First-principles data

ClCuH₂KO₆Se₂ (space group No. 13) by r2SCAN+U -> average Bader volume of K 19.7 Å^3, average Bader volume of Cu 10.2 Å^3, average Bader volume of H 1.5 Å^3, average Bader volume of Se 15.6 Å^3, average Bader volume of Cl 32.5 Å^3, average Bader volume of O 15.3 Å^3
C12H16Cl2CuN4O2 (space group P-1) by r2SCAN+rVV10 -> average Bader volume of N 13.7 Å^3, average Bader volume of H 5.9 Å^3, average Bader volume of Cu 10.8 Å^3, average Bader volume of C 8.9 Å^3, average Bader volume of O 13.6 Å^3, average Bader volume of Cl 30.2 Å^3
AgPt₉Sn₂ (space group No. 123) by r2SCAN meta-GGA -> average Bader volume of Pt 17.0 Å^3, average Bader volume of Ag 13.6 Å^3, average Bader volume of Sn 13.3 Å^3
cesium thorate (space group No. 12) by r2SCAN meta-GGA -> average Bader volume of Cs 32.4 Å^3, average Bader volume of Th 19.1 Å^3, average Bader volume of O 16.8 Å^3
Ca3Cu2Zn2P4 (space group P-3m1) by r2SCAN meta-GGA -> average Bader volume of Ca 13.2 Å^3, average Bader volume of Cu 16.0 Å^3, average Bader volume of Zn 14.0 Å^3, average Bader volume of P 26.3 Å^3
BiGd₃O₁₄Rh₄ (space group No. 166) by r2SCAN meta-GGA -> average Bader volume of Gd 13.9 Å^3, average Bader volume of Bi 15.6 Å^3, average Bader volume of Rh 11.3 Å^3, average Bader volume of O 11.6 Å^3
Zr3Co2 (space group Immm) by r2SCAN meta-GGA -> average Bader volume of Zr 16.3 Å^3, average Bader volume of Co 19.3 Å^3
Ba₂Sr₂Zn₃ (space group No. 166) by r2SCAN meta-GGA -> average Bader volume of Ba 37.7 Å^3, average Bader volume of Sr 24.3 Å^3, average Bader volume of Zn 42.9 Å^3
BaK₄O₁₈V₆ (space group No. 161) by r2SCAN meta-GGA -> average Bader volume of K 20.4 Å^3, average Bader volume of Ba 23.4 Å^3, average Bader volume of V 7.7 Å^3, average Bader volume of O 18.1 Å^3
FrI₂Rb (space group No. 166) by r2SCAN+rVV10 -> average Bader volume of Fr 47.4 Å^3, average Bader volume of Rb 31.3 Å^3, average Bader volume of I 64.2 Å^3
O₈P₂Rb₂V (space group No. 19) by r2SCAN+U -> average Bader volume of Rb 26.8 Å^3, average Bader volume of V 8.2 Å^3, average Bader volume of P 2.9 Å^3, average Bader volume of O 17.1 Å^3
La₂NSn (space group No. 66) by r2SCAN+rVV10 -> average Bader volume of La 26.6 Å^3, average Bader volume of Sn 44.0 Å^3, average Bader volume of N 17.1 Å^3
KNa₃O₅Ru (space group No. 12) by r2SCAN meta-GGA -> average Bader volume of K 18.9 Å^3, average Bader volume of Na 8.6 Å^3, average Bader volume of Ru 11.3 Å^3, average Bader volume of O 17.5 Å^3
LaPd₃Y₆ (space group No. 36) by r2SCAN meta-GGA -> average Bader volume of La 32.1 Å^3, average Bader volume of Y 21.9 Å^3, average Bader volume of Pd 37.9 Å^3
LiMnO₇P₂ (space group No. 5) by r2SCAN+U -> average Bader volume of Li 3.4 Å^3, average Bader volume of Mn 8.0 Å^3, average Bader volume of P 2.7 Å^3, average Bader volume of O 14.3 Å^3
Cu₂Ga₅Mg₄ (space group No. 10) by r2SCAN meta-GGA -> average Bader volume of Mg 6.2 Å^3, average Bader volume of Cu 20.6 Å^3, average Bader volume of Ga 24.2 Å^3
AgNiS₃Ti (space group No. 11) by r2SCAN meta-GGA -> average Bader volume of Ag 19.5 Å^3, average Bader volume of Ni 11.5 Å^3, average Bader volume of Ti 8.9 Å^3, average Bader volume of S 22.6 Å^3
CuHf₃Pt₁₂ (space group No. 123) by r2SCAN meta-GGA -> average Bader volume of Hf 11.3 Å^3, average Bader volume of Pt 17.2 Å^3, average Bader volume of Cu 10.4 Å^3
C₂₁H₁₉P (space group No. 1) by r2SCAN+rVV10 -> average Bader volume of C 11.4 Å^3, average Bader volume of H 6.5 Å^3, average Bader volume of P 16.8 Å^3
Pt₄Si₃SnY₂ (space group No. 115) by r2SCAN meta-GGA -> average Bader volume of Y 15.1 Å^3, average Bader volume of Pt 23.8 Å^3, average Bader volume of Sn 17.6 Å^3, average Bader volume of Si 13.0 Å^3
C₁₄H₁₇N₃O₂ (space group No. 2) by r2SCAN+rVV10 -> average Bader volume of C 9.8 Å^3, average Bader volume of H 5.9 Å^3, average Bader volume of O 15.5 Å^3, average Bader volume of N 16.2 Å^3
RbNbO3 (space group P4mm) by r2SCAN meta-GGA -> average Bader volume of Rb 23.2 Å^3, average Bader volume of Nb 10.5 Å^3, average Bader volume of O 15.8 Å^3
AuI₃Tl (space group No. 12) by r2SCAN+rVV10 -> average Bader volume of Tl 33.6 Å^3, average Bader volume of Au 24.6 Å^3, average Bader volume of I 42.4 Å^3
At₂Fr₂ORb₂ (space group No. 139) by r2SCAN+rVV10 -> average Bader volume of Fr 46.6 Å^3, average Bader volume of Rb 28.2 Å^3, average Bader volume of O 21.0 Å^3, average Bader volume of At 64.6 Å^3